Calculated properties

* In2SeS, sheet: PET-MAD-S 1.6+D3(BJ) (machine-learned potential) formation energy -0.6 eV per atom
* orthorhombic ordered In₀.₂₅Ga₀.₇₅As (space group Pmm2): GGA-PBEsol volume 24 Å³ per atom
* orthorhombic ordered Hf₀.₅Ti₀.₅TaN₂ (space group Pmm2), (2,2) superlattice: GGA-PBE formation energy -1.4 eV per atom
* ideal beta-cristobalite GeO₂: DFT-LDA density 2.826 g/cm³, mean distance to the nearest neighbour 1.709 Å, lattice constant a 7.893 Å, mean distance from Ge to its 4 nearest neighbours 1.709 Å; vs measured: GeO2 (phase not stated): density 4.28 g/cm³
* tetragonal ordered Si₀.₅Ge₀.₅C₃ (space group P4̄m2), (1,1) superlattice: GGA-PBE bulk modulus 263 GPa
* tetragonal ScTaRuFe (space group P4mm): SevenNet-l3i5 (machine-learned potential) volume 15 Å³ per atom
* orthorhombic Al₃PSbAs (space group Pmm2), (1,1) superlattice: GGA-PBEsol transverse speed of sound in a polycrystal 3.221 km/s, elastic Debye temperature 370.6 K
* HfSiO4 (space group F-43m): HSE06@PBE calculated band gap 6.4 eV; vs measured: HfSiO4 (amorphous): band gap 6.0 eV
* orthorhombic CoPdBiAs (space group Pmm2): PET-OMat-S (machine-learned potential) formation energy -0.1 eV per atom
* ordered In₀.₅Ga₀.₅Se₀.₅Te₀.₅, isolated sheet, bilayer, 0° twist, Se atop Ga: HSE06@PBE (remark: doubtful) electron affinity 3.5 eV
* monoclinic ZrSnS₃Te (space group P2₁), (4,4) superlattice: PBE0@PBE calculated band gap 3.1 eV
* cubic perovskite AlLaO₃: r²SCAN electron effective mass 0.56 electron masses